Calculated properties

At the r2SCAN meta-GGA level, ZrO2 [Pca21, no. 29] shows an rms deviation of oxygen atoms from their equilibrium positions along one axis at 0 K of 5.3 pm, an rms deviation of oxygen atoms from their equilibrium positions along one axis at 300 K of 7.2 pm, an rms deviation of zirconium atoms from their equilibrium positions along one axis at 0 K of 3.2 pm and an rms deviation of zirconium atoms from their equilibrium positions along one axis at 300 K of 5.7 pm.
According to r²SCAN with spin–orbit coupling, conduction electrons in ZnCd2O3 [Imm2, no. 44] (remark: The undoped crystal's own electrons and holes change the coefficient by 10 μV/K or more up to 10¹⁸ per cm³ at 600 K and up to 10¹⁹ at 900 K, and the second set's often at heavier doping and lower temperature too. Those values hang on the gap, and on giving electrons and holes the same relaxation time. r2SCAN usually makes a gap too narrow. HSE06 gives these bands a gap of 1.25 eV) has a thermoelectric power (TEP) at 300 K with doping of 1e+18 per cubic centimetre of -170 uV/K, a thermoelectric power (TEP) at 300 K with doping of 1e+19 per cubic centimetre of -63 uV/K and a thermoelectric power (TEP) at 300 K with doping of 1e+20 per cubic centimetre of -25 uV/K.
At the r2SCAN meta-GGA level, RbIn3Cr2O14H6 [R-3m, no. 166] (remark: without LO-TO splitting) shows a highest-frequency Γ mode without LO–TO splitting of 3623 cm-1.
According to r2SCAN meta-GGA, Tb3Cu3Sb4 [I-43d] has an upper limit of the phonon spectrum of 205 cm-1, a mean vibrational frequency of 125 cm-1, a ΘD from the first moment of the phonon DOS of 239 K, a largest gap in the phonon spectrum of 8 cm-1, a zero-point energy of 23.2 meV per atom and a cv at 298 K of 0.209 kJ/(kg K).
At the r2SCAN meta-GGA level, BaMg2O3 [Immm] (at 600 K) shows an intragrain lattice thermal conductivity along a for a grain size of 100 nm of 4.3 W/m·K, a κL along b in a single 100 nm grain of 4.6 W/m·K and a single-grain lattice thermal conductivity κl (c axis, 100 nm grain) of 2.9 W/m·K.
According to r2SCAN meta-GGA, V4NiS8 [C2/m, no. 12] (remark: has imaginary modes; without LO-TO splitting) has a highest-frequency Γ mode without LO–TO splitting of 430 cm-1.
According to r²SCAN and r²SCAN+rVV10, ZnGeF4 [P-1, no. 2] has an εs of 11.2.
According to r²SCAN with spin–orbit coupling, conduction electrons in CdAg2SiTe2Se2 [C2, no. 5] (remark: The undoped crystal's own electrons and holes change the coefficient by 10 μV/K or more up to 10¹⁸ per cm³ at 900 K, and the second set's often at heavier doping and lower temperature too. Those values hang on the gap, and on giving electrons and holes the same relaxation time. r2SCAN usually makes a gap too narrow. HSE06 gives these bands a gap of 1.18 eV) has a thermoelectric power (TEP) at 600 K with doping of 1e+18 per cubic centimetre of -317 uV/K, a thermoelectric power (TEP) at 600 K with doping of 1e+19 per cubic centimetre of -144 uV/K and a thermoelectric power (TEP) at 600 K with doping of 1e+20 per cubic centimetre of -68 uV/K.
According to HSE06 with spin–orbit coupling, hole transport in MgAg2GeS4 [Pmn21, no. 31] has a thermoelectric power (TEP) at 300 K with doping of 1e+18 per cubic centimetre of 544 uV/K, a thermoelectric power (TEP) at 300 K with doping of 1e+19 per cubic centimetre of 348 uV/K, a thermoelectric power (TEP) at 300 K with doping of 1e+20 per cubic centimetre of 174 uV/K and a thermoelectric power (TEP) at 300 K with doping of 1e+21 per cubic centimetre of 66 uV/K.
At the r2SCAN meta-GGA level, GaIrTiMg [F-43m, no. 216] (at 300 K) shows a median mean free path (MFP) of heat-conducting phonons of 26 nm, a median velocity of the phonons responsible for heat conduction of 2.5 km/s and a median lifetime of heat-carrying phonons of 10 ps.
At the r2SCAN meta-GGA level, AgS2O6F2 [P21/c, no. 14] shows an average self-force constant of Ag of 164 N/m, an average self-force constant of S of 1220 N/m, an average self-force constant of O of 389 N/m and an average self-force constant of F of 215 N/m.
According to r²SCAN+rVV10 and HSE06, CuC6H8O4·2H2O [P-1] has a maximum polar LO phonon wavenumber of 3231 cm-1.